Computed values

Compound; Space group; Case; Theory; Remark; Result
tetragonal MgAgCu₂(100) slab; I4/mmm, tetragonal; 9.6 Å thin film; EAM (force field); -; surface energy γ 0.9 J/m²
cubic NbCoNiAl; F4̄3m, cubic; -; PET-OMat-S (machine-learned potential); -; atomic volume 13 A^3/atom
Sr2Pd4P3; I-4m2; (100) surface, 8.4 Å film; HLE17; -; density of states within about 0.2 eV of the Fermi energy 0.415 states/eV per atom
rhombohedral Ti₂GaC; R3m, rhombohedral; Si_C defect, 1/7 substitution; optPBE-vdW; doubtful: it includes the strain energy of another functional's geometry; substitution energy 3.1 eV
tetragonal MgYPt₂(110) slab; P4/mmm, tetragonal; 7.3 Å thin film; HSE12+SOC; doubtful: it includes the strain energy of another functional's geometry; surface energy γ 1.1 J/m²
LaGa2Al4; Cmmm; -; PET-OMAD-S (machine-learned potential); -; "Hill shear modulus 9.02 GPa; Young's modulus E in the Hill approximation 25.94 GPa; Voigt-Reuss-Hill Poisson ratio ν_VRH 0.438; longitudinal wave velocity of the polycrystalline aggregate 4.106 km s⁻¹; vt (polycrystal) 1.361 km s⁻¹; elastic-constant Debye temperature TD 173.3 K"
ilmenite nickel titanium oxide; -; -; DFT-LDA; not the ground state; "theoretical widest band gap in the vicinity of the Fermi level 0.486 eV; theoretical E_LUMO − E_HOMO 0.486 eV"
monoclinic Ru₆ZnSi₅; C2/m, monoclinic; Pb_Si defect (site 1 of 3), 1/10 substitution; GGA-PBEsol; -; substitution energy 3.9 eV
Nb3AgHg; Fmm2; -; DFT-LDA; doubtful: it includes the strain energy of another functional's geometry; mixing energy relative to Nb₃Ag₂ and Nb₃Hg₂ in the I4/mmm structure -23.53 meV atom⁻¹
monoclinic MgCd₂Te₃; P2₁, monoclinic; -; HSE; -; "theoretical widest band gap in the vicinity of the Fermi level 2.088 eV; theoretical E_LUMO − E_HOMO 2.088 eV"
monoclinic TaSnPt₂Se₈; Pm, monoclinic; isolated sheet, 1L; optPBE-vdW; -; cleavage energy Ecl 0.3 J/m²
orthorhombic ordered PbS₀.₇₅Te₀.₂₅; Amm2, orthorhombic; neutral Vac_Te defect, 32-atom cell, μi = μi(pure element); r²SCAN; -; ΔEf 2.1 eV
MgInVCl6; P312; neutral Cl vacancy, 27-atom cell; DFT-LDA; -; "density of states within about 0.4 eV of the Fermi energy 0.445 states/eV per atom; spin polarization around the Fermi energy 99.98 %; total spin moment ms of the cell 7 μ_B; maximum local spin moment 2.315 μ_B"
TiSiO4; P-421m; (100) surface, 6.6 Å film; r2SCAN+D3(BJ)-ATM; -; E_vac − E_CBM 5.4 eV
TiPd8; I4/mmm; (001) surface, 7.7 Å film; r²SCAN; -; "average nearest-neighbor distance ⟨dNN⟩ 2.630 Å; height difference between the highest and lowest nuclei in the film 5.886 Å; shortest interatomic distance d_min 2.568 Å"
hexagonal KLuO₂; P6₃/mmc, hexagonal; -; MACE-MPA-0 (machine-learned potential); -; formation energy from the elements -3.0 eV per atom